DFT-PBEsol predicts that TaNbV2O10 in P4 (uniaxial strain ∥ [001]: +2.4%, transverse dimensions constant) has an average nearest-neighbor distance of 1.736 Å, a distance from tantalum to the closest atom in its first coordination shell of 1.818 Å and a longest center-to-vertex distance in the Ta coordination polyhedron of 2.280 Å. DFT-PBE predicts that PdCu5 in C2/m (+1.6% biaxial strain in (010), no Poisson relaxation) has an average nearest-neighbor distance of 2.602 Å, a distance from palladium to the closest atom in its first coordination shell of 2.640 Å and a longest center-to-vertex distance in the Pd coordination polyhedron of 2.687 Å. DFT-PBE gives BePbAs2 in R3m (uniaxial strain ∥ [11-20]: -3.6%, transverse dimensions constant) an average nearest-neighbor distance of 2.404 Å, a distance from beryllium to the closest atom in its first coordination shell of 2.302 Å and a longest center-to-vertex distance in the Be coordination polyhedron of 2.346 Å. DFT-PBEsol predicts that CdZnGa4O8 in F-43m (uniaxial strain ∥ [001]: +3%, transverse dimensions constant) has an average nearest-neighbor distance of 2.017 Å, a distance from gallium to the closest atom in its first coordination shell of 1.993 Å and a longest center-to-vertex distance in the Ga coordination polyhedron of 2.077 Å. rev-vdW-DF2 predicts that SnCdO2 in Aem2 (cell parameters taken from SnGeO2) has an average nearest-neighbor distance of 2.219 Å and an avg. NN distance at the Cd site (2 neighbors) of 2.287 Å. DFT-PBE predicts that FeGa2 in P4/mmm (cell parameters taken from FeSi2) has an average nearest-neighbor distance of 2.337 Å and an avg. NN distance at the Ga site (5 neighbors) of 2.364 Å. DFT (LDA) predicts that ordered Hf0.5Zr0.5O2 in Pc (+2% biaxial strain in (100), no Poisson relaxation) has an average nearest-neighbor distance of 2.080 Å, a distance from oxygen to the closest atom in its first coordination shell of 2.043 Å and a longest center-to-vertex distance in the O coordination polyhedron of 2.289 Å. DFT-PBEsol gives In2GaAlO6 in Cm (+3.38% shear strain between [100] and [010]) an average nearest-neighbor distance of 1.873 Å, a distance from oxygen to the closest atom in its first coordination shell of 1.766 Å and a longest center-to-vertex distance in the O coordination polyhedron of 1.870 Å. DFT-PBE predicts that CsBr in Pm-3m (cell parameters taken from CsI) has an average nearest-neighbor distance of 4.040 Å and an avg. NN distance at the Br site (8 neighbors) of 4.040 Å. DFT-PBE gives Fe7Co in P2/m (+1.6% biaxial strain in the (100) plane, other dimensions held) an average nearest-neighbor distance of 2.462 Å, a distance from cobalt to the closest atom in its first coordination shell of 2.462 Å and a longest center-to-vertex distance in the Co coordination polyhedron of 2.489 Å. DFT-PBE predicts that CoNi3Si8 in R-3m (+2.25% shear strain between [1-100] and [11-20]) has an average nearest-neighbor distance of 2.316 Å and a distance from silicon to the closest atom in its first coordination shell of 2.286 Å. DFT-PBEsol gives RbCl in Fm-3m (cell parameters taken from KCl) an average nearest-neighbor distance of 3.124 Å and an avg. NN distance at the Rb site (6 neighbors) of 3.124 Å. DFT-PBE predicts that MnPt3 in Pm-3m (cell parameters taken from MnNi3) has an average nearest-neighbor distance of 2.521 Å and an avg. NN distance at the Pt site (12 neighbors) of 2.521 Å. DFT-PBE predicts that SrAgBi in P63/mmc (shear strain of +3.38% between the [11-20] and [0001] directions) has an average nearest-neighbor distance of 3.087 Å, a distance from silver to the closest atom in its first coordination shell of 2.856 Å and a longest center-to-vertex distance in the Ag coordination polyhedron of 2.857 Å. DFT-PBE predicts that a 2D sheet of TiSe2 has an average nearest-neighbor distance of 2.565 Å, a z_max − z_min of the atomic positions of 3.102 Å, a lattice parameter along the a axis of 3.539 Å and an avg. NN distance at the Ti site (6 neighbors) of 2.565 Å. DFT-PBE predicts that Al8P3As2Sb3 in P3m1 (on the lattice of Ga8P3As2Sb3) has an average nearest-neighbor distance of 2.485 Å and an avg. NN distance at the Al site (4 neighbors) of 2.533 Å.